First-principles data

crystal; space group; lab value; theory; remark; formation energy [eV per atom]
ordered AgInSe0.75S1.25; P1, triclinic; -; MS1; doubtful: it includes the strain energy of another functional's geometry; -0.4
Co3CuAl4; P2/m, monoclinic; -; HSE; doubtful: it includes the strain energy of another functional's geometry; -0.2
Ta8V3Mo; I4mm, tetragonal; -; optB88-vdW; doubtful: it includes the strain energy of another functional's geometry; 0.0
CuNi2In; Cmcm; -; GGA-PBEsol; -; -0.1
YCuSe2; P2/m; -; vdW-DF3-opt2; -; -1.2
Mg2Ag3In; P-3m1, trigonal; -; r2SCAN+D3(BJ)-ATM; -; -0.2
hafnium indium carbide (Hf2InC); R3m, rhombohedral; -; SevenNet-0 (machine-learned potential); -; -0.7
ordered In0.4Ga0.6As0.2Sb0.8; R3m, rhombohedral; -; GGA-PBEsol; -; -0.1
CaSn2; R-3m, rhombohedral; -; GGA-PBEsol; -; -0.5
NbRhP; Pnma, orthorhombic; -; PET-MAD-S 1.6 (machine-learned potential); -; -1.0
ZrNb4Mn5; P4/mmm; -; PET-OMat-S (machine-learned potential); -; -0.1
Y3ScIn2N6; Pmmm, orthorhombic; -; GGA-PBEsol; -; -1.2
ScSn2Ge; Cmcm, orthorhombic; -; r²SCAN; -; -0.3
NiV2S4; C2/m, monoclinic; -; GGA-PBEsol; -; -0.9
CsRb2Ag3BiSb; R3m, rhombohedral; -; HSE; -; -0.4
PbGeI4; C2/m, monoclinic; -; r²SCAN; doubtful: it includes the strain energy of another functional's geometry; -0.7
AgIn3Sb2Te2; P-4m2; -; GGA-PBEsol; -; -0.1
ordered CsBa0.5Sr0.5TeF; P4mm, tetragonal; -; HSE; -; -2.2
Mo2CoNi2Si4; P-3m1, trigonal; -; DFT-LDA; doubtful: it includes the strain energy of another functional's geometry; -0.2
ruthenium dioxide (RuO2); C2/m, monoclinic; RuO2 (P42/mnm): formation enthalpy -304.6 kJ/mol (298 K); GGA-PBEsol; -; -1.0
SrBiO2Br; P2_1/m, monoclinic; -; r2SCAN+D3(BJ)-ATM; -; -2.2
Fr2NaAsBr6; Fm-3m, cubic; -; HSE; -; -1.3
beta-lead dioxide; -; formation enthalpy -277 kJ/mol (tetragonal); HSE; doubtful: it includes the strain energy of another functional's geometry; -0.8
ordered In0.5Ga0.5Se; C2/m, monoclinic; -; r2SCAN+D4; doubtful: it includes the strain energy of another functional's geometry; -0.6